Ir<sub>2</sub>TaZn [I4/mmm] by r²SCAN -> formation energy -0.6 eV per atom
Ca<sub>3</sub>F<sub>4</sub>Pb [P4/mmm] by r2SCAN+rVV10 -> formation energy -3.4 eV per atom
BaSn4Te5 [I4/m] by r²SCAN -> formation energy -0.6 eV per atom
Pd<sub>2</sub>Sr<sub>2</sub>Zn [Immm] by r²SCAN -> formation energy -0.6 eV per atom
Cs<sub>2</sub>I<sub>4</sub>Ni [P4/mmm] by r2SCAN+rVV10 -> formation energy -1.0 eV per atom
Mg2IrH4 [I4/mmm] by r²SCAN -> formation energy -0.4 eV per atom
Cl<sub>2</sub>HK [I4/mcm] by r2SCAN+rVV10 -> formation energy -1.5 eV per atom
Br<sub>4</sub>SW [I4] by r2SCAN+D4 -> formation energy -0.6 eV per atom
Al<sub>2</sub>AsInTe<sub>3</sub> [Pmm2] by PBE -> formation energy -0.4 eV per atom
BrMg<sub>3</sub>OP [R3m] by r²SCAN -> formation energy -1.5 eV per atom
Na2ZnS2 [Ibam] by r²SCAN -> formation energy -1.2 eV per atom
HfSnO3 [R-3] by r2SCAN+rVV10 -> formation energy -2.8 eV per atom
BHRu<sub>2</sub> [P6<sub>3</sub>/mmc] by PBEsol -> formation energy -0.1 eV per atom
Al<sub>3</sub>CuFe [P3m1] by r²SCAN -> formation energy -0.2 eV per atom
AsLa<sub>2</sub>N<sub>3</sub>O<sub>4</sub> [C2/m] by r2SCAN+rVV10 -> formation energy -2.1 eV per atom
Na6CdCl8 [Fm-3m] by r²SCAN -> formation energy -2.0 eV per atom
AuGaTa<sub>6</sub> [Pm-3] by PBEsol -> formation energy -0.1 eV per atom
Zn2(CN2)Cl2 [C2/m] by r2SCAN+D4 -> formation energy -0.7 eV per atom
N<sub>4</sub>Nb<sub>2</sub>OTi [Cmc2<sub>1</sub>] by r²SCAN -> formation energy -1.6 eV per atom
Al<sub>4</sub>GaO<sub>20</sub>Sb<sub>5</sub> [C2/m] by r²SCAN -> formation energy -2.2 eV per atom
CaBeC [P63/mmc] by r²SCAN -> formation energy 0.0 eV per atom
Li2CoF4 [Cmmm] by r2SCAN+U -> formation energy -2.8 eV per atom
RbKNa [Imma] by r2SCAN+rVV10 -> formation energy 0.0 eV per atom
A15 Mo<sub>3</sub>Re by r²SCAN -> formation energy 0.0 eV per atom